Q: What does DFT (PBEsol) give for the band of the bend of SiH bonded to Cl and two Si (the higher in wavenumber of 2 such; one mode per cell) at the reacting site before the step Cl* + H* → HCl(g) (with both atoms from the first of two neighbouring top atoms that aren't dimerised (SiH-Cl and SiH-H); each site atom also has an outer H) on Si (001) (2×1 phase, H-capped elsewhere) (lateral cell size 2.4 nm²) (remark: not checked against measurements)?
A: The infrared intensity (per cell, field normal to the surface) is 16 km/mol.